Computed values

| crystal | symmetry | case | method | remark | result |
|---|---|---|---|---|---|
| hafnium disilicide | C2/c, monoclinic | substitutional Ga on the Hf site, substituted fraction x = 1/10 | LDA | - | density of states N(E) averaged over approximately E$_F$ ± 0.4 eV 0.272 states/eV per atom |
| CuZn$_7$Zr$_8$ | Cmmm, orthorhombic | pair in the middle configuration | r2SCAN | - | minimum distance between the two copper atoms 4.689 angstrom |
| OSrTeZn (100) surface | Cmc2$_1$, orthorhombic | film 10.6 angstroms in thickness | HSE06 | - | calculated E$_g$^dir 2.997 eV |
| BaLaS2F | P4/nmm | (100) surface, 8.3 Å film | r2SCAN | - | conduction band minimum below the vacuum level 3.38 eV |
| Ga$_5$InSr$_2$Zn$_2$ | C2, monoclinic | - | r2SCAN | - | formation energy per atom -0.44 eV per atom |
| Al$_2$InN$_4$Sc | C2/m, monoclinic | substitutional Pb on the Al site, substituted fraction x = 1/8 | PBEsol | - | calculated max. energy gap near E$_F$ 1.505 eV; calculated gap between the highest occupied and lowest unoccupied levels 0.000 eV |
| AlInSTe$_2$ | Cm, monoclinic | - | r²SCAN+D3(BJ)-ATM | doubtful | electron band mass 0.25 m_e |
| high-temperature La$_2$O$_6$W (100) surface | - | film 11.0 angstroms in thickness | HISS+SOC | - | calculated E$_g$^dir 4.939 eV |
| Ca2CrNbO6 | P21/c | neutral Nb vacancy, 40-atom cell | PBEsol | not the ground state | total spin moment m$_s$ of the cell 7 μB; max. atomic spin moment m$_s$ 1.608 μB |
| Mg2ScCu | P4mm | - | rev-vdW-DF2 | doubtful: it includes the strain energy of another functional's geometry | formation energy per atom -0.12 eV per atom |
| perovskite strontium hafnium sulfide | Pnma, orthorhombic | - | r²SCAN+D3(BJ)+SOC | - | average volume per atom 22.9 A^3/atom |
| Cl$_5$Fr$_2$STa | I4mm, tetragonal | neutral native Cl interstitial, cell size N$_{atoms}$ = 36 | r2SCAN | - | maximum displacement of a host atom from its unrelaxed position 0.259 angstrom |